HfCs₂O₃ (space group Cmcm); r2SCAN; ΔHf: -2.70 eV atom⁻¹
Mo₂RaTeO₉ (space group P2₁); r2SCAN; magnetic moment: 0.00 μB per atom
IrV₂C (space group P6₃/mmc); r2SCAN; volume: 11.4 Å3/atom
L21 FeCo₂Si, (110) face; r2SCAN; specific surface energy: 2.32 J/m^2
In₃Tm₂ (space group Fdd2); r2SCAN; mass per unit volume: 9.03 g/cc; energy relative to the most stable decomposition products: 16 meV per atom; density of states at the Fermi level: 0.59 per eV per atom
AlMgLiH₆ (space group P321), temperature: 360, phases: crystal; r2SCAN; DFT-MD volume of the crystalline solid at 360 K: 9.05 Å3/atom
Al₂CuMn (space group I4/mmm); r2SCAN; modulus of rigidity: 47 GPa; elastic modulus: 123 GPa
skutterudite-type nickel triphosphide, (110) face, non-spin-polarized; r2SCAN; specific surface energy: 0.90 J/m^2
CuCoLa₃ (space group P-1), (111) face, non-spin-polarized; r2SCAN; work function: 2.58 eV
NiYSi (space group Pnma), compare: structure; RPBE; RPBE equilibrium volume: 17.58 Å3/atom; ΔEf (RPBE): -0.800 eV atom⁻¹
RuCoSrO₅ (space group P2₁/c); r2SCAN; ΔHf: -1.72 eV atom⁻¹
Al₂Ca₅ (space group Ibam), (112) face; r2SCAN; work function: 3.02 eV